Calculated properties

Compound, Space group, System, Theory, Result
chalcopyrite ZnSiP2, -, -, HSEsol, mean atomic volume 18.7 Å³/atom
tetragonal KCuGaF6, P4/nmm, -, r²SCAN, magnetic moment 0.00 μB per atom
monoclinic La3EuO4Se2, Pm, -, r²SCAN, density 6.46 g/cc; energy above the lowest-energy combination of other phases 13 meV per atom; cohesive energy 6.27 eV atom⁻¹; N(EF) 0.53 per eV per atom
orthorhombic Ba2La2Mn4O11, Cmmm, pair: Ba La, "a learned potential, in random cells that it relaxed and DFT didn't", "ordering energy ΔE_ord from a machine-learned interatomic potential, in cells optimised with that potential and not with DFT 47 meV per atom"